r2SCAN meta-GGA gives SrCoGa5 [P4/mmm] a lattice constant a of 4.291 Å and a lattice parameter c of 7.008 Å. r2SCAN meta-GGA predicts that Sc2Co2Si [C2/c] has a lattice constant a of 8.764 Å, a unit-cell parameter b of 5.019 Å, a lattice parameter c of 7.012 Å, a calculated density of 5.218 g/cm³, a mean distance to the closest neighbouring atom of 2.453 Å and a conventional unit-cell parameter β of 103.2 deg. r2SCAN meta-GGA gives Cr substituting for Fe (site 2 of 5) in Fe7CoB4 [Amm2] (1 in 21) a lattice constant a of 7.191 Å, a unit-cell parameter b of 4.220 Å, a lattice parameter c of 7.189 Å, a ⟨d⟩ from the doped site to its 15 NNs of 2.493 Å and a volume change per atom of 0.190 %. r2SCAN meta-GGA predicts that Ta3AlB8 [P6/mmm] has a lattice constant a of 3.047 Å and a lattice parameter c of 13.43 Å. r2SCAN meta-GGA predicts that Cu2InSe2S [Cc] has a lattice constant a of 6.888 Å, a unit-cell parameter b of 11.83 Å and a lattice parameter c of 6.841 Å. r2SCAN meta-GGA gives a freestanding sheet of HfZrTiS6 a lattice constant a of 3.597 Å, a unit-cell parameter b of 18.66 Å and a thickness t measured between outermost atomic centres of 2.927 Å. r2SCAN meta-GGA predicts that In4Ga3P3As4 [Cm] has a lattice constant a of 7.140 Å, a unit-cell parameter b of 4.121 Å and a lattice parameter c of 23.77 Å. r2SCAN meta-GGA gives Na at the Ba position (Na_Ba) (6-fold site) in palmierite-type Ba3V2O8 (1/6 substitution) a lattice constant a of 5.782 Å, a lattice parameter c of 21.25 Å, a ⟨d⟩ from the doped site to its 6 NNs of 2.745 Å and a volume change per atom of -0.706 %. r2SCAN meta-GGA gives Co at the Rh position (Co_Rh) in Y3RhZn2 [P4/mmm] (1/4 substitution) a lattice constant a of 3.509 Å, a lattice parameter c of 10.58 Å, a ⟨d⟩ from the doped site to its 8 NNs of 2.984 Å and a volume change per atom of -0.015 %. HSE06 hybrid DFT predicts that Ag at the Y position (Ag_Y) in Y3ScO6 [R-3] (1/12 substitution) has a lattice constant a of 9.348 Å, a lattice parameter c of 11.09 Å, a ⟨d⟩ from the doped site to its 6 NNs of 2.285 Å and a volume change per atom of -0.183 %. r2SCAN meta-GGA gives Au2Ag7 [P-31m] a lattice constant a of 5.024 Å, a lattice parameter c of 7.131 Å, a calculated density of 12.24 g/cm³, a mean distance to the closest neighbouring atom of 2.893 Å and an average bond length from Au to its 12 closest atoms of 2.909 Å. r2SCAN meta-GGA predicts that H at the O position (H_O) (6-fold site) in Ca6SnO8 [Fm-3m] (1/16 substitution) has a lattice constant a of 9.594 Å, a ⟨d⟩ from the doped site to its 6 NNs of 2.477 Å and a volume change per atom of 1.432 %. HSE06 hybrid DFT predicts that N substituting for O in Ca4PdO6 [R-3c] (1 in 24) has a lattice constant a of 9.277 Å, a lattice parameter c of 11.21 Å, an average distance from the impurity site to its closest neighbour of 1.963 Å and a volume change per atom of 0.399 %. r2SCAN meta-GGA gives In at the Al position (In_Al) in Ni2Cu3Al3 [P-62m] (1/9 substitution) a lattice constant a of 6.504 Å, a lattice parameter c of 2.757 Å, a ⟨d⟩ from the doped site to its 12 NNs of 2.684 Å and a volume change per atom of 2.652 %. r2SCAN meta-GGA predicts that Cd at the Ir position (Cd_Ir) (site 2 of 2) in TaIr [Pmma] (1/12 substitution) has a lattice constant a of 13.82 Å, a unit-cell parameter b of 2.863 Å, a lattice parameter c of 4.860 Å, a ⟨d⟩ from the doped site to its 12 NNs of 2.856 Å and a volume change per atom of 1.025 %. r2SCAN meta-GGA predicts that ScZr2InN [P4/mmm] has a lattice constant a of 4.501 Å and a lattice parameter c of 4.458 Å.